| Compound | Symmetry | System | Theory | Remark | Energy of substitution [eV] |
|---|---|---|---|---|---|
| Al5NAs3Sb | Cm | Te substituting for As (site 1 of 3), 1 in 18 | r²SCAN+D3(BJ)-ATM | doubtful: it includes the strain energy of another functional's geometry | 0.7 |